Calculated properties

When monoclinic NiAuF5 (space group C2/c) is calculated with r²SCAN+U, the mean Ni Bader volume is 9.3 Å³, the mean Au Bader volume is 17.4 Å³ and the mean F Bader volume is 12.9 Å³.
We ran DFT (r2SCAN) on monoclinic VNi6Al3 (space group P21/m) and found that its mean atomic volume is 11.5 Å³/atom.